DFT results

BaMoWO6 (space group P-31m) by MVS -> DOS near E<sub>F</sub> (about ±0.4 eV) 0.452 states/eV per atom, maximum spin magnetic moment on a single atom 1.166 Bohr magnetons
cubic YScZnIn (space group P-43m) by r²SCAN -> DOS near E<sub>F</sub> (about ±0.4 eV) 0.607 states/eV per atom, energy relative to the ordered F-43m structure -8.288 meV per atom
tetragonal Ba<sub>5</sub>SrLa<sub>2</sub>In<sub>8</sub> (space group I4/mmm) by HSE03 -> DOS near E<sub>F</sub> (about ±0.4 eV) 0.591 states/eV per atom
monoclinic Ti<sub>4</sub>Co<sub>2</sub>LiIn<sub>4</sub> (space group P2/m) by PBEsol -> DOS near E<sub>F</sub> (about ±0.4 eV) 0.711 states/eV per atom
monoclinic Mo<sub>4</sub>Rh<sub>8</sub>Co<sub>3</sub>Ni (space group Cm), +2% biaxial strain in the (010) plane by optB88-vdW -> DOS near E<sub>F</sub> (about ±0.4 eV) 0.870 states/eV per atom, DOS spin polarization near E<sub>F</sub> -4.24 %, maximum spin magnetic moment on a single atom 0.667 Bohr magnetons
orthorhombic In<sub>2</sub>AsP (space group Imm2) by r²SCAN -> DOS near E<sub>F</sub> (about ±0.4 eV) 0.436 states/eV per atom, energy relative to the ordered P4/nmm structure 1.936 meV per atom
monoclinic MnO<sub>4</sub> (space group P2/m), no spin by r2SCAN+D3(BJ) -> DOS near E<sub>F</sub> (about ±0.4 eV) 0.601 states/eV per atom
Al8SiCN4S2 (space group Amm2), -4.5% uniaxial strain along [100] by BLYP -> DOS near E<sub>F</sub> (about ±0.4 eV) 0.113 states/eV per atom
tetragonal HfFe<sub>2</sub>B<sub>2</sub> (space group I4/mmm), +1.5% biaxial strain in the (001) plane by LDA -> DOS near E<sub>F</sub> (about ±0.4 eV) 0.759 states/eV per atom, maximum spin magnetic moment on a single atom 0.942 Bohr magnetons, E(ε) − E(0) 6.490 meV per atom, mean biaxial stress (tension positive) 6.739 GPa
trigonal Ta<sub>3</sub>VC<sub>2</sub>P<sub>2</sub> (space group P-3m1) by PBEsol -> DOS near E<sub>F</sub> (about ±0.4 eV) 0.371 states/eV per atom
rhombohedral HfCuF<sub>6</sub> (space group R-3) by MVS -> DOS near E<sub>F</sub> (about ±0.4 eV) 0.334 states/eV per atom, DOS spin polarization near E<sub>F</sub> -100 %, maximum spin magnetic moment on a single atom 0.846 Bohr magnetons
trigonal NiTi (space group P-3), -2% biaxial strain in the (0001) plane by PBEsol -> DOS near E<sub>F</sub> (about ±0.4 eV) 1.125 states/eV per atom, E(ε) − E(0) 5.906 meV per atom, mean biaxial stress (tension positive) -3.780 GPa
SnGe5 (space group P21/m), +1% biaxial strain in the (001) plane by r²SCAN -> DOS near E<sub>F</sub> (about ±0.4 eV) 0.051 states/eV per atom, E(ε) − E(0) 1.836 meV per atom, mean biaxial stress (tension positive) 1.358 GPa
Ag$_{7}$PrO$_{12}$ (space group Im$\bar{3}$, No. 204), uniaxial [110] strain of +0.75% by r²SCAN -> DOS near E<sub>F</sub> (about ±0.4 eV) 0.312 states/eV per atom, E(ε) − E(0) 0.256 meV per atom, uniaxial stress (tension positive) 0.980 GPa
orthorhombic HfRuGe (space group Pnma), +0.5% biaxial strain in the (100) plane by r²SCAN -> DOS near E<sub>F</sub> (about ±0.4 eV) 0.339 states/eV per atom, E(ε) − E(0) 0.928 meV per atom, mean biaxial stress (tension positive) 1.918 GPa
rhombohedral Sb<sub>3</sub>InTe<sub>6</sub> (space group R-3m), R-3m order with 0% unlike pairs by N12 -> DOS near E<sub>F</sub> (about ±0.4 eV) 0.259 states/eV per atom
rhombohedral Sc<sub>3</sub>FeS<sub>6</sub> (space group R-3) by PBEsol -> DOS near E<sub>F</sub> (about ±0.4 eV) 0.385 states/eV per atom, DOS spin polarization near E<sub>F</sub> -86.28 %, Hill shear modulus 25.18 GPa, VRH Young's modulus 68.45 GPa, single-crystal elastic constant C11 105.0 GPa, single-crystal elastic constant C12 54.53 GPa
orthorhombic Pd<sub>5</sub>Ni<sub>4</sub> (space group Immm), spins alternating (100) planes by rMS-RPBEl -> DOS near E<sub>F</sub> (about ±0.4 eV) 0.916 states/eV per atom, maximum spin magnetic moment on a single atom 0.984 Bohr magnetons
trigonal NaPdAu<sub>3</sub>C<sub>6</sub>N<sub>6</sub> (space group P312) by OFR2 (remark: doubtful: the average over energy may be far from the value at the Fermi level itself, and can even change the other way) -> DOS near E<sub>F</sub> (about ±0.4 eV) 0.328 states/eV per atom
UAuSb2 (space group P4/nmm) by HSE06 -> DOS near E<sub>F</sub> (about ±0.4 eV) 0.455 states/eV per atom, maximum spin magnetic moment on a single atom 2.255 Bohr magnetons
tetragonal YRu<sub>4</sub>Pb<sub>6</sub> (space group I-42m) by AM05 -> DOS near E<sub>F</sub> (about ±0.4 eV) 0.705 states/eV per atom
monoclinic Ti<sub>4</sub>Co<sub>2</sub>AgIn<sub>4</sub> (space group P2/m) by r²SCAN -> DOS near E<sub>F</sub> (about ±0.4 eV) 0.657 states/eV per atom
Hf7Co6 (space group R-3m) by r²SCAN -> DOS near E<sub>F</sub> (about ±0.4 eV) 0.872 states/eV per atom
L10 MnGa by OFR2 (remark: not the ground state) -> DOS near E<sub>F</sub> (about ±0.4 eV) 1.206 states/eV per atom, maximum spin magnetic moment on a single atom 2.503 Bohr magnetons